When C20H28Br2O4 (P21/c) (under 4 GPa pressure) is calculated with rVV10, the theoretical bandgap is 3.45 eV.
When rutile magnesium difluoride ((001) biaxial strain, ε = -2%) is calculated with HSE06@PBE, the theoretical bandgap is 9.60 eV. As measured, unstrained MgF2 (P42/mnm) has a band gap of 12.2 eV.
We ran TASK on Ta2SnO6 (C2/c) and found that its theoretical bandgap is 2.94 eV.
When PdZrF6 (R-3) (at 3 GPa) is calculated with r²SCAN, the theoretical bandgap is 0.00 eV.